DFT results

Crystal  Symmetry  Functional  Result
NiCu  Cm, #8  r²SCAN  bulk elastic modulus 188 GPa
AgScTe2  P2/m, #10  r²SCAN+rVV10  electron m* at 10° relative to [101] 0.38 m0; electron m* at 11° relative to [10−1] 0.76 m0; conduction-band effective mass along b 0.95 m0
AgTe2  Pnnm, #58  r²SCAN+rVV10  resistivity–mean free path product along the worst axis 21.3 ×10⁻¹⁶ Ω m²
Al2VS4  C2/m, #12  r²SCAN  net magnetization 0.00 μB/atom
AgAlO2  P6_3/mmc, #194  r²SCAN  B/G 2.75; speed of longitudinal sound waves 6.42 km s⁻¹; shear wave velocity 3.18 km s⁻¹; average sound velocity 3.57 km s⁻¹; Θ_D 477 K; amorphous limit of the lattice thermal conductivity 1.4 W/mK
Cs3Tl2Te4  C2/c  r²SCAN+rVV10  number of 5p electrons per cesium atom in filled states 6.0; Cs 5p-band center vs. E_F (occupied states) -8.97 eV; number of 6s electrons per thallium atom in filled states 1.5; Tl 6s-band center vs. E_F (occupied states) -6.36 eV; number of 6p electrons per thallium atom in filled states 1.6; number of 5s electrons per tellurium atom in filled states 1.8
Lu3IrO7  P21/m  r²SCAN  stiffness matrix element C44 86.8 GPa; stiffness matrix element C55 77.8 GPa; stiffness matrix element C66 101 GPa; stiffness matrix element C15 -6.5 GPa; stiffness matrix element C25 -22.8 GPa; stiffness matrix element C35 -26.0 GPa
HoMn2  Fd-3m  r²SCAN  reflectance at 450 nm 48 %; reflectance at 550 nm 49 %; reflectance at 633 nm 53 %; reflectance at 650 nm 54 %
KTi(SO4)2·H2O  P2_1/m, #11  r²SCAN+U  stiffness matrix element C44 21.5 GPa; stiffness matrix element C55 20.5 GPa; stiffness matrix element C66 24.9 GPa; stiffness matrix element C15 -2.7 GPa; stiffness matrix element C25 6.9 GPa; stiffness matrix element C35 3.5 GPa
YPt7Sb2  I4/mmm, #139  r²SCAN  number of 4d electrons per yttrium atom in filled states 2.2; Y 4d-band center vs. E_F (occupied states) -3.46 eV; number of 5d electrons per platinum atom in filled states 9.0; Pt 5d-band center vs. E_F (occupied states) -3.31 eV; number of 5s electrons per antimony atom in filled states 1.6; Sb 5s-band center vs. E_F (occupied states) -10.58 eV
La2Mg3Ag2  C2/m, #12  r²SCAN  CIELAB lightness L* 84; CIELAB a* 0.00; CIELAB b* 4; colour coordinate C* (CIELAB) 4
Y4SnCSb  Cmcm, #63  r²SCAN  free-carrier plasma energy without interband screening 2.36 eV; ħω of the lowest plasmon 14.31 eV; solar absorptivity of the opaque material 58 %; luminous transmittance of a 10 nm thick film 34 %; width of the hyperbolic region 0.00 eV; avg. Im ε_inter for λ from 800 to 2500 nm 16